Calculations on CsScO2 (space group P63/mmc) with LDA yield a bulk modulus of 114 GPa.